DFT results

According to scalar-relativistic r²SCAN, an isolated neutral Ag–Ba atom pair (lowest electronic state found, the interaction energy over the bare nuclei's repulsion) (remark: not checked against measurements) has a screening function (0.35 Å apart) of 0.0876, a screening function (0.4 Å apart) of 0.0698, a screening function (0.45 Å apart) of 0.0567, a screening function (0.5 Å apart) of 0.0465, a screening function (0.6 Å apart) of 0.0312 and a screening function (0.7 Å apart) of 0.0213.

At the scalar-relativistic r²SCAN level, an isolated pair of neutral Be and P atoms (lowest electronic state found, the interaction energy over the bare nuclei's repulsion) (remark: not checked against measurements) shows a screening function (0.7 Å apart) of 0.0574, a screening function (0.8 Å apart) of 0.0434, a screening function (0.9 Å apart) of 0.0335, a screening function (1 Å apart) of 0.0256, a screening function (1.1 Å apart) of 0.0189 and a screening function (1.2 Å apart) of 0.0131.

At the scalar-relativistic r²SCAN level, an isolated neutral P–Pd atom pair (lowest electronic state found, the interaction energy over the bare nuclei's repulsion) (remark: not checked against measurements) shows a screening function (0.6 Å apart) of 0.0439, a screening function (0.7 Å apart) of 0.0312, a screening function (0.8 Å apart) of 0.0222, a screening function (0.9 Å apart) of 0.0150, a screening function (1 Å apart) of 0.00997 and a screening function (1.1 Å apart) of 0.00658.

At the scalar-relativistic r²SCAN level, an isolated neutral Ti–Xe atom pair (lowest electronic state found, the interaction energy over the bare nuclei's repulsion) (remark: not checked against measurements; r2SCAN's free Ti atom has a configuration that isn't the lowest in CCSD(T)) shows a screening function (2.8 Å apart) of 1.98e-05 and a screening function (3 Å apart) of 2.02e-06.

According to scalar-relativistic r²SCAN, an isolated neutral Br–Lu atom pair (lowest electronic state found, the interaction energy over the bare nuclei's repulsion) (remark: not checked against measurements) has a screening function (1.4 Å apart) of 0.00142, a screening function (1.5 Å apart) of 0.000956, a screening function (1.6 Å apart) of 0.000613, a screening function (1.8 Å apart) of 0.000153, a screening function (2 Å apart) of -0.000110 and a screening function (2.2 Å apart) of -0.000255.

At the scalar-relativistic r²SCAN level, an isolated neutral K–In atom pair (lowest electronic state found, the interaction energy over the bare nuclei's repulsion) (remark: not checked against measurements) shows a screening function (2 Å apart) of 0.000617, a screening function (2.2 Å apart) of 0.000324, a screening function (2.4 Å apart) of 0.000145, a screening function (2.6 Å apart) of 3.84e-05, a screening function (2.8 Å apart) of -3.84e-05 and a screening function (3 Å apart) of -0.000108.

According to scalar-relativistic r²SCAN, an isolated neutral Sb–Cs atom pair (lowest electronic state found, the interaction energy over the bare nuclei's repulsion) (remark: not checked against measurements) has a screening function (0.8 Å apart) of 0.0157, a screening function (0.9 Å apart) of 0.0113, a screening function (1 Å apart) of 0.00813, a screening function (1.1 Å apart) of 0.00594, a screening function (1.2 Å apart) of 0.00443 and a screening function (1.3 Å apart) of 0.00335.

At the scalar-relativistic r²SCAN level, an isolated neutral Ne–Mn atom pair (lowest electronic state found, the interaction energy over the bare nuclei's repulsion) (remark: not checked against measurements) shows a screening function (2.6 Å apart) of 0.000141, a screening function (2.8 Å apart) of 9.43e-05, a screening function (3 Å apart) of 6e-05 and a screening function (3.25 Å apart) of 3.01e-05.

At the scalar-relativistic r²SCAN level, an isolated pair of neutral Mn and Lu atoms (lowest electronic state found, the interaction energy over the bare nuclei's repulsion) (remark: not checked against measurements) shows a screening function (0.7 Å apart) of 0.0175, a screening function (0.8 Å apart) of 0.0111, a screening function (0.9 Å apart) of 0.00708, a screening function (1 Å apart) of 0.00459, a screening function (1.1 Å apart) of 0.00300 and a screening function (1.2 Å apart) of 0.00195.

According to scalar-relativistic r²SCAN, an isolated pair of neutral C and Ba atoms (lowest electronic state found, the interaction energy over the bare nuclei's repulsion) (remark: not checked against measurements) has a screening function (1 Å apart) of 0.0128, a screening function (1.1 Å apart) of 0.00860, a screening function (1.2 Å apart) of 0.00556, a screening function (1.3 Å apart) of 0.00343, a screening function (1.4 Å apart) of 0.00195 and a screening function (1.5 Å apart) of 0.000911.

According to scalar-relativistic r²SCAN, an isolated neutral Al–Pt atom pair (lowest electronic state found, the interaction energy over the bare nuclei's repulsion) (remark: not checked against measurements) has a screening function (0.6 Å apart) of 0.0334, a screening function (0.7 Å apart) of 0.0230 and a screening function (0.8 Å apart) of 0.0161.

At the scalar-relativistic r²SCAN level, an isolated neutral Mg–Br atom pair (lowest electronic state found, the interaction energy over the bare nuclei's repulsion) (remark: not checked against measurements) shows a screening function (2 Å apart) of -0.000713 and a screening function (2.2 Å apart) of -0.00109.